DFT results

Within HSE06 on r2SCAN geometries, an O atom (bonded to 1 In, 1 Ga and 1 Zn at 1.87 to 2.10 Å) in amorphous InGaZnO₄ generated with a cooling rate of 3 K/ps (defect-free, quenched sample 8) (remark: such values missed their lab check; a learned potential made the glass) is found to have a quadrupole coupling C_Q of ¹⁷O of -4.84 MHz.